DFT results

AlIn2Sb3 (space group I-4m2, no. 119), (100) face, t_film = 9.1 Å | HSE06@PBE | CBM depth below vacuum: 3.65 eV
Ga2InSb3 (space group Cm, no. 8), (010) face, t_film = 13.5 Å | DFT-r2SCAN | CBM depth below vacuum: 3.96 eV
ZrGeO4 (space group I4_1/a, no. 88), (001) face, t_film = 10.5 Å | DFT-PBEsol | CBM depth below vacuum: 3.77 eV
SnGeSe2 (space group Pmc2_1, no. 26), two-dimensional crystal, 1L nanosheet | DFT (LDA) (remark: doubtful) | CBM depth below vacuum: 4.08 eV
Zn2SSe (space group R3m, no. 160), (11-20) face, t_film = 5.8 Å | DFT (LDA) | CBM depth below vacuum: 3.81 eV
Sn2AsPCl2 (space group Pm, no. 6), two-dimensional crystal, 1L nanosheet | SCAN (remark: doubtful) | CBM depth below vacuum: 4.12 eV
PbSnTe2 (space group R-3m), (11-20) surface, 9.0 Å film | DFT-HSE06 | CBM depth below vacuum: 3.77 eV
Pb2SSe (space group P4mm, no. 99), (110) face, t_film = 12.3 Å | DFT-HSE06 | CBM depth below vacuum: 3.07 eV